Task: estimate the ωB97X-D3(BJ) result for the reactant complex (RC) for HfCl₄ + CH₃C(O)OH → Hf(CH₃C(O)O)Cl₃ + HCl (protolysis, gas phase) (total electron spin 0).
Answer: entropy at 298 K and 1 bar relative to the separated reactants -155.0 J/(mol K) and total Hirshfeld charge on the first reactant's atoms -0.22 e

Q: What does r²SCAN give for an O atom (bonded to 1 Ga and 2 Zn; to 1 Ga and 3 Zn without the defect; 3.16 Å from the defect) at an O vacancy holding one H (charge -1; as H on metal; the missing O was bonded to 2 Ga and 1 Zn; nearest metals Ga at 1.6 Å, Zn at 2.0 Å, Ga at 2.9 Å, Zn at 3.0 Å and Zn at 3.3 Å) in amorphous Ga-Zn mixed oxide with a molar Ga-to-Zn ratio of 1:5 (remark: not checked against measurements; a learned potential made the glass; metals trap two of the electrons, and in HSE06 such forms are almost never as stable as charge +1; without the cell's charged background, about 0.2 eV higher per unit of positive charge; with the core hole its sign may differ)?
A: The initial-state O 1s binding-energy shift (relative to its element's mean in the defect-free film) is -0.57 eV and the initial-state O 1s binding-energy shift (relative to the same atom without the defect) is -0.12 eV.